First-principles data

B3PW91 predicts that PtZrSnSe6 [No. 149] has a calculated band gap of 1.68 eV.

DFT-LDA gives RuZr2N [No. 71] a calculated band gap of 0.00 eV.

TASK predicts that Ba2UNiO6 [No. 225] has a calculated band gap of 1.23 eV.

DD-r2SCANH predicts that C6H12Cl2HgN4Se3 [No. 2] has a calculated band gap of 4.55 eV.

DFT (PBEsol) predicts that ScZnAlSn [Pmmm] has a calculated band gap of 0.00 eV.

Experimentally, Si0.8C0.2 (alloy, amorphous) has a band gap of 2.0 eV (film, plasma-deposited from SiH4 and C2H4). DFT (PBEsol) gives CSi4 [Imm2] (+3% biaxial strain in the (001) plane) a calculated band gap of 0.00 eV.

PBEsol+SOC gives VMnPd6 [No. 123] (at 10 GPa) a calculated band gap of 0.00 eV.

ωB97X gives Sr3SnH2 [Cmcm] a calculated band gap of 4.07 eV.